[r2SCAN+U] La₇Mo₇O₃₀ (R3̄, No. 148), for T = 300 K: third-order force as a percentage of the second-order force for classical thermal displacements = 15, percentage share of four-phonon interactions in the scattering of heat-conducting phonons = 5, percentage contribution of tunneling to thermal conductivity = 24
[r2SCAN+U] Cr₄OF₁₁ (C2, No. 5), for T = 300 K: third-order force as a percentage of the second-order force for classical thermal displacements = 17, percentage share of four-phonon interactions in the scattering of heat-conducting phonons = 6, percentage contribution of tunneling to thermal conductivity = 6